Computed values

F on O's site in amorphous In-Ga oxide (In:Ga = 1:2), at an O site originally bonded to Ga at 1.81 Å, Ga at 1.86 Å, In at 2.06 Å, Fermi level at the conduction band minimum, against ½F2 and ½O2 by DD-PBE0 (remark: a learned potential made the glass; not checked against measurements; one site in one model) → formation energy (charge +1) 0.25 eV
porous organosilicate glass (SiCOH) with a CH3:Si ratio of 2:3 (Si27C18O45H54 model), reaction Si-CH3 + HF → Si-F + CH4 of one molecule with one Si-CH3 bond, single typical site: bond length 1.84 Å, Si under attack with 3 O and 1 C neighbors, departing C with 3 H and 1 Si neighbors and angles to the bond of 110°, 111° and 112° by PBE0-D3(BJ) on r2SCAN+rVV10 geometries (remark: barely checked against measurements; the glass is a bond-switching model; probably about 0.2 eV too low, to judge by coupled cluster on molecules) → transition-state energy (relative to the free gas and the empty glass) 1.60 eV, activation barrier (from the molecule's lowest state beside the bond) 2.06 eV
reaction YOCl(g) + e⁻ → YCl⁺(g) + O(g) + 2e⁻ by ωB97M-V//ωB97X-D3(BJ) (remark: not checked against measurements) → thermochemical threshold energy at 0 K 13.09 eV
Rh(CF3C(O)CC(CF3)O)(CO)2* → Rh(CO)2* + CF3C(O)CC(CF3)O* on Rh(111) by optB88-vdW//rev-vdW-DF2 (remark: this method puts whole depositions too far uphill) → reaction energy (each species adsorbed separately) 0.05 eV
dissociation of adsorbed CH3CH(CH3)O into adsorbed CH3C(CH3)O and H on W(110) by r2SCAN+rVV10//rev-vdW-DF2 (remark: the same calculation in rev-vdW-DF2 missed its lab check) → activation barrier from the adsorbed reactant 0.82 eV
gaseous [Hf(iPr)4]2 by PBE0-D3(BJ) → dipole moment 0.18 D, HOMO energy -6.38 eV, theoretical HOMO-LUMO gap 5.81 eV, zero-point energy 1923.6 kJ/mol, standard entropy at 298 K 1108 J/(mol K), harmonic wavenumber of the strongest infrared band 3001 cm-1
gaseous TaClBr, name: bromochlorotantalum by ωB97M-V//ωB97X-D3(BJ) (remark: not checked against measurements; a ground state's spin is unsure) → vertical ionization energy 8.00 eV, adiabatic ionization energy 7.65 eV, vertical electron affinity 1.70 eV, adiabatic electron affinity 1.73 eV, anion vertical detachment energy 1.78 eV
amorphous Al2O3 with 7.2 OH per 100 Å² of surface, reaction MoCl5 → MoCl4* + Cl* at a full inhibitor layer of ethanol (bound by EtOH + OH* → C2H5O* + H2O; 5.4 per nm²), less one molecule per cell,, in-plane cell area 1.11 nm², pressure of the gas 10 Pa by transition-state theory on optB88-vdW//r2SCAN+rVV10 (remark: not checked against measurements; a surface atom is drawn up, over an unknown barrier; from a constrained structure, not a true saddle; one patch of a glass that a learned potential made; the product can fall back, so it assumes a further step that takes 1 s; the slab has a lower form; the true top may be higher; with estimated vibrations) → log10 of the net rate per site in s⁻¹, ignoring competing reactions (250 °C) -13.3, log10 of the net rate per site in s⁻¹, ignoring competing reactions (400 °C) -13.2, log10 of the net rate per site in s⁻¹, ignoring competing reactions (550 °C) -13.3
rearranged form of amorphous Si3N4 with NH2 and NH, one impact of a neutral 25 eV Ar atom, incident along the normal, on a line that passes 1.12 Å from N 4.2 Å below the top and 0.41 Å from Si 5.2 Å below the top, slab at 0 K, at the moment of the greatest force on the projectile by RPBE on r2SCAN geometries (remark: not checked against measurements; one trajectory, not a mean; a learned potential made the glass) → potential energy (relative to the slab at rest and the projectile far away) 9.05 eV
amorphous InGaZnO4 (cooled at 3 K/ps), O atom (of a hydroxyl; neighbours In at 2.12 Å (which has 6 O), In at 2.14 Å (6 O); H at 0.980 Å; 0.98 Å from the defect) at interstitial H (charge +1; as a hydroxyl; nearest metals Ga at 2.5 Å, Ga at 2.5 Å, In at 2.7 Å, In at 2.7 Å and In at 3.0 Å) by r2SCAN with a full core hole (remark: such values missed their lab check; a learned potential made the glass) → shift of the onset of the O K-edge absorption (relative to the same atom without the defect) 2.36 eV, shift of the centroid of the O K-edge absorption (relative to the same atom without the defect) 1.30 eV
CF2 on hydroxylated monoclinic HfO2(001) with 7.6 bridging OH per nm², coverage 0.95 per nm², reacted: split into CF (on Hf and O) and F (on Hf), 1 C-F bond opened by rev-vdW-DF2//r2SCAN+rVV10 (remark: not checked against measurements; other products may be lower) → reactive adsorption energy from the gas (negative if exothermic) -2.69 eV
Hf adatom on a free-standing InSe monolayer containing a single top-layer Se vacancy by rev-vdW-DF2 on r2SCAN+rVV10 geometries (remark: the same calculation in r2SCAN+rVV10 missed its lab check; the atom pulls one of the sheet's from its place; a lower state that displaces an atom of the sheet isn't counted) → binding energy (at its deepest site, against the free atom, positive if bound) 5.38 eV, energy relative to an adatom on the pristine sheet (at its deepest site) -0.63 eV
α-cristobalite SiO2(101) surface with 4.9 single silanol groups per nm², Si atom (in C7H9O2Si; bonded to 2 O and C, and to O of the surface) of the adsorbed product of the step O-SiPh(OMe)2* + H2O → O-SiPh(OH)(OMe)* + MeOH (earlier: SiPh(OMe)3 binds at O-H and loses OMe as MeOH), adsorbate coverage of 0.61 per nm² by r2SCAN ΔSCF on r2SCAN+rVV10 geometries (remark: not checked against measurements; the product may have lower forms) → core-level Si 2p3/2 binding-energy shift (relative to Si bonded to 3 O and C in gaseous SiPh(OMe)3) 0.58 eV, initial-state part of the Si 2p3/2 shift (relative to Si bonded to 3 O and C in gaseous SiPh(OMe)3) 1.14 eV, final-state (screening) part of the Si 2p3/2 shift (relative to Si bonded to 3 O and C in gaseous SiPh(OMe)3) -0.56 eV
initially clean bixbyite Y2O3(111) with 3.1 O atoms per nm² each replaced by 2 Cl, 1.94 nm^2 surface supercell by r2SCAN+rVV10 (remark: a rebuilt layer, which a real surface needn't reach; from a provisional projection) → mean Cl-Y ICOHP (added Cl bonded to 3 Y) -2.44 eV, mean Cl-Y bond order ICOBI (added Cl bonded to 3 Y) 0.35
electron-induced dipolar dissociation of gaseous GaCl(OH)2 into Cl⁻ and Ga(OH)2⁺ by PBE0-D3(BJ)//ωB97X-D3(BJ) (remark: not checked against measurements) → thermochemical threshold energy at 0 K 8.50 eV
gaseous SiCpF, name: (cyclopentadienyl)fluorosilicon by binary-encounter-Bethe (BEB) theory on Hartree-Fock orbitals with an ωB97M-V threshold (remark: not checked against measurements) → electron-impact ionization rate coefficient (Maxwellian electrons, kT = 2 eV) 5.9e-16 m³/s, electron-impact ionization rate coefficient (Maxwellian electrons, kT = 3 eV) 4e-15 m³/s, electron-impact ionization rate coefficient (Maxwellian electrons, kT = 5 eV) 2.2e-14 m³/s, electron-impact ionization rate coefficient (Maxwellian electrons, kT = 10 eV) 1e-13 m³/s
Ti-doped m-ZrO2 (P21/c), 12.5 cat% Ti, polar-phase (111) in-plane lattice, ε∥ = -2%, this phase in its lowest-energy epitaxial orientation, single quasirandom Zr28Ti4O64 supercell by r2SCAN+rVV10 (remark: the monoclinic phase is strongly distorted) → mean Bader charge of Ti 2.36 e, mean Bader charge of Zr 2.68 e, mean Bader charge of O -1.32 e
SiF* + H* → HF* + Si* on tetragonal MoSi2 (112), Si-terminated surface by harmonic transition-state theory on RPBE//rev-vdW-DF2 (remark: the surface itself rearranges) → log10 of the forward rate constant in s⁻¹ (200 °C, per site at unit coverages) -8.0, log10 of the forward rate constant in s⁻¹ (300 °C, per site at unit coverages) -4.2, log10 of the forward rate constant in s⁻¹ (400 °C, per site at unit coverages) -1.6
L10 PdZn by r2SCAN with spin–orbit coupling (remark: not checked against measurements) → Fermi surface area summed over both spins 27.9 Å⁻², mean Fermi velocity 12.2 ×10⁵ m/s, density of states at the Fermi level 0.204 states/(eV atom)
wurtzite AlN co-doped with Ca (8.33% of cation sites) and Zr (8.33% of cation sites), (0001) thin film under 0% biaxial strain, one quasirandom Al40Ca4Zr4N48 supercell by DFT (PBEsol) (remark: not checked against measurements) → longitudinal sound speed along c at open circuit 9.19 km/s
wurtzite AlN co-doped with Sr (12.5% of cation sites) and Si (12.5% of cation sites), zero stress, single Al36Sr6Si6N48 SQS, monodomain state by DFT-LDA (remark: not checked against measurements) → elastic constant C11 302 GPa, elastic constant C12 133 GPa, elastic constant C13 105 GPa, elastic constant C33 317 GPa, elastic constant C44 87 GPa
dissociative electron attachment to gas-phase BH3(py) yielding H⁻ and BH2(py), py: pyridine by B2GP-PLYP-D3(BJ)//ωB97X-D3(BJ) (remark: not checked against measurements) → thermochemical threshold energy at 0 K 2.54 eV
rearranged configuration of a-Ta2O5 with surface OH after HF adsorption at 4.7 molecules/nm², 1.27 nm^2 surface supercell by rev-vdW-DF2//r2SCAN+rVV10 (remark: a rebuilt layer, which a real surface needn't reach; one patch of a glass that a learned potential made) → shift of the vacuum level from the unmodified surface (against the potential deep in the slab) 0.88 eV
wurtzite GaN [P63mc], Rh on Ga's site, net spin 0 μB at charge +2 and 1 μB at charge +1 by DD-r2SCAN (remark: such values missed their lab check) → relaxation energy (charge +2, from the geometry of charge +1) 0.60 eV, Huang Rhys factor (charge +2, from the geometry of charge +1) 13, effective phonon energy (charge +2, along the +2/+1 configuration coordinate) 41 meV, relaxation energy (charge +1, from the geometry of charge +2) 0.65 eV, Huang Rhys factor (charge +1, from the geometry of charge +2) 14, effective phonon energy (charge +1, along the +2/+1 configuration coordinate) 42 meV